Crystal & Symmetry & Method & E$_f$ [eV atom⁻¹] \\
\hline
AgIn$_2$LaBi$_2$ & P-3m1 & PBEsol & -0.2 \\